defect complex of an oxygen vacancy and an added nitrogen atom near the a-SiO₂/a-InGaZnO₄ heterointerface (model 2), at a depth of 1.2 Å in amorphous InGaZnO₄ from interface 1 / hybrid DFT (HSE06) (remark: one site in one model; one charge is only metastable; the glass itself may hold the carrier; the defect moves or rebonds away from this site; a nearby site is lower; a lower state of another sort isn't counted; includes a wider rearrangement of the stack; an unsure charge correction; its depth differs with its charge; this method missed its lab check) / (+4/+3) charge transition level above the VBM of amorphous InGaZnO₄ 3.56 eV